Computed values

We ran DFT (PBE) on orthorhombic Zn3Cd3S5Se in #25 (remark: doubtful: it includes the strain energy of another functional's geometry) and found that its E_f is -0.44 eV atom⁻¹. When NbW3Te8 in Pm is calculated with rev-vdW-DF2, the E_f is -0.17 eV atom⁻¹. We ran SCAN on orthorhombic InB3N3P in #25 (remark: doubtful: it includes the strain energy of another functional's geometry) and found that its E_f is -0.15 eV atom⁻¹. When rhombohedral MoSeTe in #160 is calculated with optB88-vdW, the E_f is -0.43 eV atom⁻¹.